Within PET-OMAD-S (machine-learned potential), PtZnAl4 (I422, #97) is found to have a lowest zone-center optical phonon frequency (negative if imaginary) of 89.47 cm-1.
Within GGA-PBE, Mn3GaP (Pm-3m, #221) (remark: not the ground state) is found to have a lowest zone-center optical phonon frequency (negative if imaginary) of -114.5 cm-1.
C15 Laves phase BaPd2 (Fd-3m) was studied in PET-OMat-S (machine-learned potential), where its lowest zone-center optical phonon frequency (negative if imaginary) equals 81.51 cm-1.
ordered Ga0.5Al0.5P (P-4m2, #115) was studied in PBE+D3(BJ), where its lowest zone-center optical phonon frequency (negative if imaginary) equals 116.9 cm-1.
HfCrN2 (P-6m2, #187) was studied in PET-OMat-S (machine-learned potential), where its lowest zone-center optical phonon frequency (negative if imaginary) equals 186.8 cm-1.
Hg2AsI (R3m) was studied in DFT-LDA, where its lowest zone-center optical phonon frequency (negative if imaginary) equals 18.82 cm-1.
Within PET-OMat-S (machine-learned potential), MoC2 (P6222, #180) is found to have a lowest zone-center optical phonon frequency (negative if imaginary) of -528.2 cm-1.
WO3 (P4/nmm) (-3% biaxial strain in the (001) plane) was studied in GGA-PBEsol, where its lowest zone-center optical phonon frequency (negative if imaginary) equals -157.4 cm-1.
Within PET-MAD-S 1.6 (machine-learned potential), CaTiO3 (calcium titanium trioxide) (P4mm, #99) (remark: doubtful: it relaxed to a cell whose proportions differ from the given one's by over 8%) is found to have a lowest zone-center optical phonon frequency (negative if imaginary) of 136.6 cm-1.
InScO3 (P63/mmc, #194) was studied in PW91, where its lowest zone-center optical phonon frequency (negative if imaginary) equals 77.39 cm-1.
Within PBEsol+D3, a 2D form of Sb2S3 (diantimony trisulfide) is found to have a lowest zone-center optical phonon frequency (negative if imaginary) of 58.40 cm-1.
Within GGA-PBEsol, Al3InP4 (P-43m) (+1% uniaxial strain along [001], other dimensions held) is found to have a lowest zone-center optical phonon frequency (negative if imaginary) of 92.80 cm-1.
Within GGA-PBE, GaAlSb2 (P3m1) is found to have a lowest zone-center optical phonon frequency (negative if imaginary) of 43.79 cm-1.
Sn2CGe (P-4m2) was studied in PET-OMat-S (machine-learned potential), where its lowest zone-center optical phonon frequency (negative if imaginary) equals 73.70 cm-1.
Within GFN1-xTB (tight binding), SbB4As5 (R3m, #160) is found to have a lowest zone-center optical phonon frequency (negative if imaginary) of 50.45 cm-1.
Ga2InSbAs2 (P3m1, #156) was studied in GGA-PBEsol, where its lowest zone-center optical phonon frequency (negative if imaginary) equals 31.99 cm-1.
Within r²SCAN, ordered NaTa0.5Nb0.5O3 (R3, #146) is found to have a lowest zone-center optical phonon frequency (negative if imaginary) of 87.96 cm-1.
Ga3V3As8 (P-6, #174) was studied in SevenNet-0 (machine-learned potential), where its lowest zone-center optical phonon frequency (negative if imaginary) equals -77.42 cm-1.
Cd2SeTe (P3m1) (+3% biaxial strain in the (0001) plane, other dimensions held) was studied in GGA-PBE, where its lowest zone-center optical phonon frequency (negative if imaginary) equals 31.72 cm-1.
Pb3SSeTe (P3m1, #156) was studied in MACE-MPA-0 (machine-learned potential), where its lowest zone-center optical phonon frequency (negative if imaginary) equals 30.06 cm-1.
Within GGA-PBE, tetragonal BaTiO3 (P4mm) (+2% biaxial strain in the (001) plane) is found to have a lowest zone-center optical phonon frequency (negative if imaginary) of -241.4 cm-1.
ScGaN2 (P4/mmm) was studied in DFT-LDA, where its lowest zone-center optical phonon frequency (negative if imaginary) equals 115.6 cm-1.
δ-tungsten mononitride (P-6m2, #187) (+1.6% strain applied along the [1-100] axis) was studied in SevenNet-0 (machine-learned potential), where its lowest zone-center optical phonon frequency (negative if imaginary) equals 305.9 cm-1.
ZrTiS2Se2 (P3m1) was studied in r2SCAN+rVV10, where its lowest zone-center optical phonon frequency (negative if imaginary) equals 29.05 cm-1.
ordered Hg0.5Zn0.5Te (P3m1, #156) (using the CdZnTe2 cell parameters) was studied in GGA-PBEsol, where its lowest zone-center optical phonon frequency (negative if imaginary) equals 22.73 cm-1.
Within GGA-PBEsol, ZrSnO4 (Cmmm, #65) (ε_biax = -3% in the (010) plane) is found to have a lowest zone-center optical phonon frequency (negative if imaginary) of 37.90 cm-1.
Sn2NS (P4/mmm, #123) was studied in PET-MAD-S 1.6 (machine-learned potential), where its lowest zone-center optical phonon frequency (negative if imaginary) equals -281.3 cm-1.
α-MoB2 (P6/mmm) (+2.25% shear strain between [0001] and [11-20]) was studied in GGA-PBEsol (remark: doubtful: differences from other cells or methods may come from unequal k-meshes, smearings or other settings), where its lowest zone-center optical phonon frequency (negative if imaginary) equals 291.7 cm-1.
Within DFT-LDA, CuAu-I Ga0.5Al0.5As (ε = +2% along [001], all other strain components zero) is found to have a lowest zone-center optical phonon frequency (negative if imaginary) of 87.84 cm-1.
Within GGA-PBE, Pb3Si (P63mc, #186) is found to have a lowest zone-center optical phonon frequency (negative if imaginary) of 14.13 cm-1.
W3Nb4 (R3m, #160) was studied in PET-OMat-S (machine-learned potential), where its lowest zone-center optical phonon frequency (negative if imaginary) equals 22.31 cm-1.
Within GGA-PBEsol, β-MoSi2 (P6222) is found to have a lowest zone-center optical phonon frequency (negative if imaginary) of 192.9 cm-1.